First-principles data

## Mn2BeB2 in P4/mbm
r2SCAN meta-GGA results
density: 6.10 g/cm³
energy above competing phases: -14 meV/atom
cohesive energy: 4.93 eV/atom
states at Fermi level: 0.04 per eV per atom

## YMnO3 in P21/m
r²SCAN+U+rVV10 results
largest atomic moment: 3.31 μB
magnetisation: 0.00 T
lead of parallel spins over the best other order: -18 meV per magnetic atom
measured: YMnO3 (hexagonal P6_3cm, P63cm): ordered moment 3 μB (for Mn, approximate value, below Neel temperature, neutron diffraction); YMnO3 (hexagonal, P63cm): saturation moment per atom 0.04 μB (in a saturating field, average per Mn over oxygen-deficient strained film on Al2O3 with coexisting ferromagnetic and antiferromagnetic regions, SQUID magnetometry)

## rhombohedral BaClNSr in R3̄m, #166
r²SCAN+rVV10 results
density: 4.58 g/cm³
energy above competing phases: 9 meV/atom
cohesive energy: 4.27 eV/atom

## orthorhombic KNaPbZn in Pmmn, #59
r²SCAN+rVV10 results
calculated band gap: 0.08 eV